Q: What does r2SCAN + a Boltzmann size-effect model give for Pd5AgP (space group P4/mmm) (averaged over orientations, single crystal with fully diffuse surfaces) (remark: not checked against measurements; its bulk resistivity comes from a calculation that missed its lab check)?
A: The 295 K resistivity of a square nanowire, 5 nm × 5 nm cross-section is 35.6 micro-ohm cm, the 295 K resistivity of a square nanowire, 10 nm × 10 nm cross-section is 22.5 micro-ohm cm, the 295 K resistivity of a square nanowire, 20 nm × 20 nm cross-section is 15.8 micro-ohm cm and the 295 K resistivity of a square nanowire, 50 nm × 50 nm cross-section is 11.8 micro-ohm cm.

Q: What does PBEsol + a Boltzmann size-effect model give for Ir2P (space group Fm-3m) (averaged over orientations, single crystal with fully diffuse surfaces) (remark: not checked against measurements; its bulk resistivity comes from a calculation that missed its lab check; the lattice has imaginary phonons at 295 K in one or more functionals)?
A: The 295 K resistivity of a square nanowire, 5 nm × 5 nm cross-section is 22.2 micro-ohm cm, the 295 K resistivity of a square nanowire, 10 nm × 10 nm cross-section is 13.2 micro-ohm cm, the 295 K resistivity of a square nanowire, 20 nm × 20 nm cross-section is 8.62 micro-ohm cm and the 295 K resistivity of a square nanowire, 50 nm × 50 nm cross-section is 5.85 micro-ohm cm.

Q: What does r2SCAN + a Boltzmann size-effect model give for Ti3SiC2 (space group P63/mmc) ((0001) top surface, current in that plane and perpendicular to [11-20], single crystal with fully diffuse surfaces) (remark: not checked against measurements; its bulk resistivity comes from a calculation that missed its lab check)?
A: The 295 K resistivity of a square nanowire, 5 nm × 5 nm cross-section is 42.0 micro-ohm cm, the 295 K resistivity of a square nanowire, 10 nm × 10 nm cross-section is 29.7 micro-ohm cm and the 295 K resistivity of a square nanowire, 20 nm × 20 nm cross-section is 23.4 micro-ohm cm.

Task: estimate the RPBE + a Boltzmann size-effect model result for GaRhLi2 (space group F-43m) (orientation-averaged, single crystal, diffuse surface scattering (p = 0)) (remark: not checked against measurements; its bulk resistivity comes from a calculation that missed its lab check).
Answer: 295 K resistivity of a square nanowire, 5 nm × 5 nm cross-section 27.8 micro-ohm cm, 295 K resistivity of a square nanowire, 10 nm × 10 nm cross-section 18.1 micro-ohm cm, 295 K resistivity of a square nanowire, 20 nm × 20 nm cross-section 13.2 micro-ohm cm and 295 K resistivity of a square nanowire, 50 nm × 50 nm cross-section 10.3 micro-ohm cm

Task: estimate the r2SCAN + a Boltzmann size-effect model result for LuNi2Si2 (space group I4/mmm) ((101) top surface, current along [010], single crystal with fully diffuse surfaces) (remark: not checked against measurements; its bulk resistivity comes from a calculation that missed its lab check).
Answer: 295 K resistivity of a square nanowire, 5 nm × 5 nm cross-section 47.7 micro-ohm cm, 295 K resistivity of a square nanowire, 10 nm × 10 nm cross-section 33.8 micro-ohm cm and 295 K resistivity of a square nanowire, 20 nm × 20 nm cross-section 26.9 micro-ohm cm

Q: What does r2SCAN + a Boltzmann size-effect model give for Rh2YSi2 (space group I4/mmm) (single-crystalline, (001) top surface, I ∥ [100], specularity parameter p = 0 at all surfaces) (remark: not checked against measurements; its bulk resistivity comes from a calculation that missed its lab check)?
A: The 295 K resistivity of a square nanowire, 5 nm × 5 nm cross-section is 70.5 micro-ohm cm, the 295 K resistivity of a square nanowire, 10 nm × 10 nm cross-section is 48.4 micro-ohm cm and the 295 K resistivity of a square nanowire, 20 nm × 20 nm cross-section is 36.7 micro-ohm cm.

Q: What does r2SCAN + a Boltzmann size-effect model give for Al3Ni5 (space group Cmmm) (top-surface normal (101), J in the surface plane, J ⊥ [010], single crystal, p = 0, b > a setting) (remark: not checked against measurements; its bulk resistivity comes from a calculation that missed its lab check)?
A: The 295 K resistivity of a square nanowire, 5 nm × 5 nm cross-section is 28.3 micro-ohm cm, the 295 K resistivity of a square nanowire, 10 nm × 10 nm cross-section is 19.8 micro-ohm cm and the 295 K resistivity of a square nanowire, 20 nm × 20 nm cross-section is 15.2 micro-ohm cm.

Q: What does r2SCAN + a Boltzmann size-effect model give for Ga3Ni2 (space group P-3m1) ((0001)-oriented single crystal, current in the (0001) plane at 90° to [11-20], completely diffuse boundary scattering at the surfaces) (remark: not checked against measurements; its bulk resistivity comes from a calculation that missed its lab check)?
A: The 295 K resistivity of a square nanowire, 5 nm × 5 nm cross-section is 25.8 micro-ohm cm, the 295 K resistivity of a square nanowire, 10 nm × 10 nm cross-section is 16.0 micro-ohm cm and the 295 K resistivity of a square nanowire, 20 nm × 20 nm cross-section is 11.0 micro-ohm cm.

Task: estimate the r2SCAN + a Boltzmann size-effect model result for ZrIr (space group Cmcm) ((001) top surface, current in that plane and perpendicular to [100], single crystal with fully diffuse surfaces) (remark: not checked against measurements; its bulk resistivity comes from a calculation that missed its lab check).
Answer: 295 K resistivity of a square nanowire, 5 nm × 5 nm cross-section 159 micro-ohm cm, 295 K resistivity of a square nanowire, 10 nm × 10 nm cross-section 101 micro-ohm cm and 295 K resistivity of a square nanowire, 20 nm × 20 nm cross-section 71.2 micro-ohm cm

Task: estimate the r2SCAN + a Boltzmann size-effect model result for AlTi2C MAX phase (space group P6_3/mmc) ((10-11)-oriented single crystal, current in the (10-11) plane at 90° to [-12-10], completely diffuse boundary scattering at the surfaces) (remark: not checked against measurements; its bulk resistivity comes from a calculation that missed its lab check).
Answer: 295 K resistivity of a square nanowire, 5 nm × 5 nm cross-section 102 micro-ohm cm, 295 K resistivity of a square nanowire, 10 nm × 10 nm cross-section 67.3 micro-ohm cm and 295 K resistivity of a square nanowire, 20 nm × 20 nm cross-section 49.4 micro-ohm cm

Q: What does r2SCAN + a Boltzmann size-effect model give for D011 NiAl3 (single-crystalline, (101) top surface, I ∥ [010], specularity parameter p = 0 at all surfaces) (remark: not checked against measurements; its bulk resistivity comes from a calculation that missed its lab check)?
A: The 295 K resistivity of a square nanowire, 5 nm × 5 nm cross-section is 34.9 micro-ohm cm, the 295 K resistivity of a square nanowire, 10 nm × 10 nm cross-section is 23.4 micro-ohm cm and the 295 K resistivity of a square nanowire, 20 nm × 20 nm cross-section is 17.6 micro-ohm cm.

Q: What does r2SCAN + a Boltzmann size-effect model give for Nb2B3 (space group Cmcm) ((010)-oriented single crystal, current in the (010) plane at 90° to [001], completely diffuse boundary scattering at the surfaces) (remark: not checked against measurements; its bulk resistivity comes from a calculation that missed its lab check)?
A: The 295 K resistivity of a square nanowire, 5 nm × 5 nm cross-section is 37.4 micro-ohm cm, the 295 K resistivity of a square nanowire, 10 nm × 10 nm cross-section is 24.2 micro-ohm cm and the 295 K resistivity of a square nanowire, 20 nm × 20 nm cross-section is 17.6 micro-ohm cm.

Q: What does r2SCAN + a Boltzmann size-effect model give for CsCl-type AlOs (orientation-averaged, single crystal, diffuse surface scattering (p = 0)) (remark: not checked against measurements; its bulk resistivity comes from a calculation that missed its lab check)?
A: The 295 K resistivity of a square nanowire, 5 nm × 5 nm cross-section is 17.8 micro-ohm cm, the 295 K resistivity of a square nanowire, 10 nm × 10 nm cross-section is 12.0 micro-ohm cm, the 295 K resistivity of a square nanowire, 20 nm × 20 nm cross-section is 9.09 micro-ohm cm and the 295 K resistivity of a square nanowire, 50 nm × 50 nm cross-section is 7.43 micro-ohm cm.

Q: What does r2SCAN + a Boltzmann size-effect model give for Ni2CaSi (space group P6_3/mmc) ((10-10)-oriented single crystal, current in the (10-10) plane at 90° to [-12-10], completely diffuse boundary scattering at the surfaces) (remark: not checked against measurements; its bulk resistivity comes from a calculation that missed its lab check)?
A: The 295 K resistivity of a square nanowire, 5 nm × 5 nm cross-section is 161 micro-ohm cm, the 295 K resistivity of a square nanowire, 10 nm × 10 nm cross-section is 98.2 micro-ohm cm and the 295 K resistivity of a square nanowire, 20 nm × 20 nm cross-section is 67.0 micro-ohm cm.

Task: estimate the r2SCAN + a Boltzmann size-effect model result for LaOs2Si2 (space group I4/mmm) ((101) top surface, current along [010], single crystal with fully diffuse surfaces) (remark: not checked against measurements; its bulk resistivity comes from a calculation that missed its lab check).
Answer: 295 K resistivity of a square nanowire, 5 nm × 5 nm cross-section 80.3 micro-ohm cm, 295 K resistivity of a square nanowire, 10 nm × 10 nm cross-section 53.1 micro-ohm cm and 295 K resistivity of a square nanowire, 20 nm × 20 nm cross-section 39.3 micro-ohm cm

Q: What does r2SCAN + a Boltzmann size-effect model give for Cu3Al (space group Pmmn) ((011) top surface, current along [100], single crystal with fully diffuse surfaces, with the a axis shorter than b) (remark: not checked against measurements; its bulk resistivity comes from a calculation that missed its lab check)?
A: The 295 K resistivity of a square nanowire, 5 nm × 5 nm cross-section is 18.7 micro-ohm cm, the 295 K resistivity of a square nanowire, 10 nm × 10 nm cross-section is 11.0 micro-ohm cm and the 295 K resistivity of a square nanowire, 20 nm × 20 nm cross-section is 7.13 micro-ohm cm.

Task: estimate the r2SCAN + a Boltzmann size-effect model result for ScOs2 (space group P63/mmc) ((10-11) top surface, current in that plane and perpendicular to [-12-10], single crystal with fully diffuse surfaces) (remark: not checked against measurements; its bulk resistivity comes from a calculation that missed its lab check; the mean free path is too short for Boltzmann transport to be reliable).
Answer: 295 K resistivity of a square nanowire, 5 nm × 5 nm cross-section 67.2 micro-ohm cm, 295 K resistivity of a square nanowire, 10 nm × 10 nm cross-section 58.8 micro-ohm cm and 295 K resistivity of a square nanowire, 20 nm × 20 nm cross-section 54.8 micro-ohm cm

Task: estimate the PBEsol + a Boltzmann size-effect model result for CoW2B2 (space group Immm) (orientation-averaged, single crystal, diffuse surface scattering (p = 0)) (remark: not checked against measurements; its bulk resistivity comes from a calculation that missed its lab check).
Answer: 295 K resistivity of a square nanowire, 5 nm × 5 nm cross-section 40.0 micro-ohm cm, 295 K resistivity of a square nanowire, 10 nm × 10 nm cross-section 28.6 micro-ohm cm, 295 K resistivity of a square nanowire, 20 nm × 20 nm cross-section 23.0 micro-ohm cm and 295 K resistivity of a square nanowire, 50 nm × 50 nm cross-section 19.8 micro-ohm cm

Task: estimate the r2SCAN + a Boltzmann size-effect model result for half-Heusler BiNiMg (space group F-43m) ((111)-oriented single crystal, current in the (111) plane at 90° to [10-1], completely diffuse boundary scattering at the surfaces) (remark: not checked against measurements; its bulk resistivity comes from a calculation that missed its lab check).
Answer: 295 K resistivity of a square nanowire, 5 nm × 5 nm cross-section 31.5 micro-ohm cm, 295 K resistivity of a square nanowire, 10 nm × 10 nm cross-section 20.5 micro-ohm cm and 295 K resistivity of a square nanowire, 20 nm × 20 nm cross-section 15.0 micro-ohm cm

Task: estimate the r2SCAN + a Boltzmann size-effect model result for MgZn2-type Ru2Sc ((10-10)-oriented single crystal, current in the (10-10) plane at 90° to [-12-10], completely diffuse boundary scattering at the surfaces) (remark: not checked against measurements; its bulk resistivity comes from a calculation that missed its lab check).
Answer: 295 K resistivity of a square nanowire, 5 nm × 5 nm cross-section 53.8 micro-ohm cm, 295 K resistivity of a square nanowire, 10 nm × 10 nm cross-section 49.3 micro-ohm cm and 295 K resistivity of a square nanowire, 20 nm × 20 nm cross-section 47.0 micro-ohm cm

Task: estimate the r2SCAN + a Boltzmann size-effect model result for Cu2TiAl (space group Fm-3m) ((111) top surface, current along [10-1], single crystal with fully diffuse surfaces) (remark: not checked against measurements; its bulk resistivity comes from a calculation that missed its lab check).
Answer: 295 K resistivity of a square nanowire, 5 nm × 5 nm cross-section 40.9 micro-ohm cm, 295 K resistivity of a square nanowire, 10 nm × 10 nm cross-section 27.5 micro-ohm cm and 295 K resistivity of a square nanowire, 20 nm × 20 nm cross-section 21.0 micro-ohm cm

Q: What does r2SCAN + a Boltzmann size-effect model give for LuSi (space group Cmcm) ((101)-oriented single crystal, current in the (101) plane at 90° to [10-1], completely diffuse boundary scattering at the surfaces) (remark: not checked against measurements; its bulk resistivity comes from a calculation that missed its lab check)?
A: The 295 K resistivity of a square nanowire, 5 nm × 5 nm cross-section is 117 micro-ohm cm, the 295 K resistivity of a square nanowire, 10 nm × 10 nm cross-section is 72.1 micro-ohm cm and the 295 K resistivity of a square nanowire, 20 nm × 20 nm cross-section is 50.3 micro-ohm cm.

Task: estimate the PBEsol + a Boltzmann size-effect model result for LuCd2 (space group P6/mmm) ((10-11) top surface, current along [-12-10], single crystal with fully diffuse surfaces) (remark: not checked against measurements; its bulk resistivity comes from a calculation that missed its lab check; the phonons aren't converged; the lattice has imaginary phonons at 295 K in one or more functionals).
Answer: 295 K resistivity of a square nanowire, 5 nm × 5 nm cross-section 38.9 micro-ohm cm, 295 K resistivity of a square nanowire, 10 nm × 10 nm cross-section 28.5 micro-ohm cm and 295 K resistivity of a square nanowire, 20 nm × 20 nm cross-section 23.1 micro-ohm cm

Task: estimate the r2SCAN + a Boltzmann size-effect model result for Al8Mo3 (space group C2/m) ((110) top surface, current in that plane and perpendicular to [1-10], single crystal with fully diffuse surfaces) (remark: not checked against measurements; its bulk resistivity comes from a calculation that missed its lab check; it has a gap in HSE06, so may be no metal).
Answer: 295 K resistivity of a square nanowire, 5 nm × 5 nm cross-section 995 micro-ohm cm, 295 K resistivity of a square nanowire, 10 nm × 10 nm cross-section 603 micro-ohm cm and 295 K resistivity of a square nanowire, 20 nm × 20 nm cross-section 396 micro-ohm cm